DFT results

r2SCAN run on cubic NiAl intermetallic [Pm-3m], vacancy-mediated migration of Re, substitutional on the Ni site, paired with a Ni vacancy, chemical potentials limited by the elemental phases or spontaneous vacancy formation, competing compounds neglected (remark: this method missed its lab check; diffusion in real samples may be far faster) finished: Q with thermal equilibrium vacancies (Ni-rich limit) = 4.66 eV, Q with thermal equilibrium vacancies (Al-rich limit) = 3.60 eV
RPBE on r2SCAN geometries run on cubic nickel silicide Ni3Si [Pm-3m], vacancy-mediated migration of Ca, substitutional on the Ni site, paired with a Ni vacancy, chemical potentials limited by the elemental phases or spontaneous vacancy formation, competing compounds neglected (remark: the same calculation in r2SCAN missed its lab check; diffusion in real samples may be far faster) finished: Q with thermal equilibrium vacancies (Ni-rich limit) = 1.99 eV, Q with thermal equilibrium vacancies (Si-rich limit) = 1.43 eV
RPBE on r2SCAN geometries run on hexagonal molybdenum phosphide MoP [P-6m2], vacancy-mediated migration of Ge, substitutional on the Mo site, paired with a Mo vacancy, chemical potentials limited by the elemental phases or spontaneous vacancy formation, competing compounds neglected (remark: the same calculation in r2SCAN missed its lab check; a structure wasn't relaxed in its final electronic state; an upper bound; diffusion in real samples may be far faster) finished: Q with thermal equilibrium vacancies (Mo-rich limit) = 5.44 eV, Q with thermal equilibrium vacancies (P-rich limit) = 4.18 eV
RPBE on r2SCAN geometries run on orthorhombic zirconium silicide ZrSi2 [Cmcm], vacancy-mediated migration of Ca, Si-site substitution with a V_Si partner, c < a < b setting, rich conditions bounded by elemental references or zero vacancy formation energy, other phases neglected (remark: the same calculation in r2SCAN missed its lab check; diffusion in real samples may be far faster) finished: Q with thermal equilibrium vacancies (Zr-rich limit) = 0.69 eV, Q with thermal equilibrium vacancies (Si-rich limit) = 1.51 eV
optB86b-vdW on r2SCAN geometries run on hexagonal titanium aluminum carbide Ti2AlC [P6_3/mmc], vacancy-mediated migration of Re, substitutional on the Al site, paired with V_Al (remark: the same calculation in r2SCAN missed its lab check; diffusion in real samples may be far faster) finished: equilibrium-vacancy diffusion activation energy with μ_Al set to bulk Al = 3.53 eV
optB86b-vdW on r2SCAN geometries run on Ta2N [P-31m], Zn migration by the vacancy mechanism, on Ta's site, paired with a vacancy of Ta, rich limits set by the pure elements or spontaneous vacancies, ignoring other compounds (remark: the same calculation in r2SCAN missed its lab check; diffusion in real samples may be far faster) finished: Q with thermal equilibrium vacancies (Ta-rich limit) = 5.97 eV, Q with thermal equilibrium vacancies (N-rich limit) = 4.42 eV
RPBE on r2SCAN geometries run on hexagonal vanadium nitride VN [P-6m2], vacancy-mediated migration of Ni, substitutional on the N site, paired with a N vacancy, chemical potentials limited by the elemental phases or spontaneous vacancy formation, competing compounds neglected (remark: the same calculation in r2SCAN missed its lab check; a lower path may be missing; diffusion in real samples may be far faster) finished: Q with thermal equilibrium vacancies (V-rich limit) = 3.13 eV, Q with thermal equilibrium vacancies (N-rich limit) = 5.07 eV
optB86b-vdW on r2SCAN geometries run on orthorhombic iridium silicide IrSi [Pnma], vacancy-mediated migration of Co, substitutional on the Ir site, paired with an Ir vacancy, b < a < c setting, chemical potentials limited by the elemental phases or spontaneous vacancy formation, competing compounds neglected (remark: the same calculation in r2SCAN missed its lab check; diffusion in real samples may be far faster) finished: Q with thermal equilibrium vacancies (Ir-rich limit) = 4.19 eV, Q with thermal equilibrium vacancies (Si-rich limit) = 2.89 eV